When gaseous GeH3Br⁻ (doublet, anion of: bromogermane) is calculated with ωB97X-D3(BJ), the widest H–Ge–H angle is 105 °.